We ran transition-state theory on ωB97M-V//r²SCAN+rVV10 on the reaction Ru(tmm)(CO)3 → Ru(tmm)(CO)2* + CO (Ru(tmm)(CO)3 = tricarbonyl(trimethylenemethane)ruthenium) at a full inhibitor layer of butanoic acid (bound by nPrCOOH + OH* → C4H7O2* + H2O; 3.4 per nm²) on a-SiO2 slab with 4.1 surface OH per nm² (1.45 nm² cell, gas at 10 Pa) (remark: not checked against measurements; one patch of a glass that a learned potential made; the separated products may be too high; the slab has a lower form; with estimated vibrations) and found that its Arrhenius activation energy for product desorption into the gas phase at 250 °C is 0.30 eV and its common logarithm of k_des in s⁻¹ for the volatile product at 250 °C is 12.2.